With PBE0, we obtain for Hf3GeO8 [P-43m] a calculated widest gap in the density of states around EF of 6.758 eV and a calculated HOMO-LUMO energy gap ΔEHL of 6.758 eV.

Calculations on Zn substituting for Al in InGa2AlO6 [R3] (1 in 4) with PBE yield a substitutional energy of 5.63 eV.

Calculations on tetragonal YGdN2 (110) [P4/mmm] (9.8 Å film) with LDA yield a magnetization M of 1.75 Bohr magnetons per atom.

With PBEsol, we obtain for body-centered cubic Tl (remark: doubtful) a DOS within ~0.4 eV of EF of 0.520 states/eV per atom.